Simulation summary

1. Rb₂WTlF₆ in Fm3̄m: rev-vdW-DF2 average volume per atom 20.6 Å³ per atom
2. Ti₅S₈ in C2/m, +2.4% isotropic strain within the (001) plane: PBEsol average volume per atom 17.9 Å³ per atom